Crystal & Symmetry & System & Theory & Remark & Classical electron trapping barrier from configuration-coordinate potential energy curves, defect charge -2 before capture [eV] & Marcus barrier height for electron trapping at the defect with charge -2 [eV] \\
\hline
alpha-Al2O3 & R-3c & Ge on Al's site, net spin 1 μB at charge -2 and 0 μB at charge -3 & HISS & one charge is never the lowest (negative U); one vibration describes it poorly; such barriers missed their lab check, and real ones can be far lower & 0.14 & 0.09 \\